DFT results

methyl-terminated amorphous SiO2 with residual OH (2.8 Si-CH3 and 1.4 OH per nm²), a model of SiOCH, (2,4-dimethylpentadienyl)(ethylcyclopentadienyl)ruthenium adsorbed, 1.45 nm² surface unit cell, gas-phase pressure of 10 Pa by transition-state theory on HSE06-D3(BJ)//r²SCAN+rVV10 (remark: not checked against measurements; one patch of a glass that a learned potential made; the slab may have a lower form) => log₁₀ of the equilibrium fractional surface coverage of the undissociated molecule at 250 °C, reactions excluded -5.3